Computed values

Ni6PSn2 (P-62m) / DFT (PBEsol) / D(E) averaged from about 0.4 eV below to about 0.4 eV above EF 0.293 states/eV per atom
ZnMgSi₂N₄ (P2₁), carbon at the nitrogen position (C_N) (site 4 of 4), 6.25% C / PBE0@PBE (remark: doubtful) / theoretical widest DOS gap near the Fermi level EF 2.563 eV
SnZnPAs (11-20) (R3m), 4.1 Å film / DFT (PBEsol) / electron affinity 4.24 eV
2H-TaS2 (P63/mmc), sheet, 5 layers / DFT (PBE) / D(E) averaged from about 0.2 eV below to about 0.2 eV above EF 0.743 states/eV per atom
NiMnP (010) (Pnma), 6.9 Å film / DFT (PBE) / ⟨dNN⟩ 2.262 Å / slab thickness d between the centres of the outermost atoms 5.427 Å / min. internuclear distance 2.185 Å
NbAlN₂Br₂ (Pm), nanosheet, 2 layers / r2SCAN meta-GGA (remark: doubtful) / electron affinity 4.34 eV
MgGeTi₂O₆ (R3) / DFT (PBEsol) / a-axis lattice constant 5.146 Å / c 14.22 Å
W₂ZrN₃ (Cmc2₁) / DFT (PBEsol) / D(E) averaged from about 0.4 eV below to about 0.4 eV above EF 0.293 states/eV per atom
W₂Ti (Fmmm) / DFT (PBE) (remark: doubtful: it includes the strain energy of another functional's geometry) / formation enthalpy 0.00 eV atom⁻¹
SrEuSiGe3 (Imm2) / r2SCAN meta-GGA (remark: doubtful: it includes the strain energy of another functional's geometry) / formation energy referenced to the I-4m2 phases of SrEuGe₄ and SrEuSi₄ 5.041 meV atom⁻¹
InAl3N4 (P3m1), neutral N vacancy (site 1 of 4), 32-atom cell / HSE06 hybrid DFT / theoretical energy gap between occupied and unoccupied states 0.143 eV / largest local magnetic moment (spin contribution) 0.052 μB
SnGeSe₂ (P2₁/m), nanosheet, 3 layers / rev-vdW-DF2 / theoretical direct band gap 0.908 eV
Ge₃SiO₈ (P2), neutral fluorine at an interstitial site (Fᵢ), 24-atom cell / DFT (PBE) / total magnetization of the cell 1 μB / largest local magnetic moment (spin contribution) 0.481 μB
CoF₂ (P4₂/mnm), aluminum at the cobalt position (Al_Co), under -1.6% of biaxial strain in the (001) plane, 1 in 8 / HSE06 hybrid DFT (remark: doubtful) / theoretical widest DOS gap near the Fermi level EF 1.740 eV
Al₃Cu₃AgPt₅ (P2/m), neutral copper-site vacancy (V_Cu) (next to 4 Al and 8 Pt), 24-atom cell, from the pure elements / PET-MAD-S 1.6 (machine-learned potential) / E_f 0.98 eV
MgGaAlO4 (Imma) / HSE06 hybrid DFT / theoretical widest DOS gap near the Fermi level EF 5.461 eV / theoretical energy gap between occupied and unoccupied states 5.461 eV